Calculated properties

* NH2- and NH-covered beta-phase Si3N4(0001) (6.0 and 6.0 per nm², respectively), surface N atom (bonded to H and Si, and to Hf of the adsorbate; donating an H bond to N; level with the adsorbate-free surface's top heavy atom) beside the adsorbed product of the step N-Hf(C5H5)(NMe2)2* + NH3 → N-Hf(C5H5)(NH2)(NMe2)* + HNMe2 (earlier: HfCp(NMe2)3 binds at N-H and loses NMe2 as HNMe2), at a coverage of 0.67/nm²: PBEsol ΔSCF on r2SCAN+rVV10 geometries (remark: its lab check passed, but had no case like this; the product may have lower forms) N 1s BE (vs. E_vac of the adsorbate-free surface, one-point calibration to experiment) 400.48 eV, ΔE_B(N 1s) relative to the substrate line -0.08 eV